DFT results

Compound; Space group; System; Method; Remark; Result
tetragonal HfTi4NbN6; P4mm; neutral titanium-on-niobium antisite defect (Ti_{Nb}), 48-atom cell, from the pure elements; r²SCAN+SOC; doubtful: it includes the strain energy of another functional's geometry; formation energy -1.69 eV
YSc2Te4; C2/m; (001) surface, 19.2 Å film; r2SCAN meta-GGA; -; surface energy 0.92 J/m²
Al5PAsSb3; R3m; -; DFT (PBEsol); -; bulk modulus 61 GPa
hexagonal ZnTiO3; -; (10-11) surface, 4.2 Å film; r2SCAN meta-GGA; -; ionization energy 6.53 eV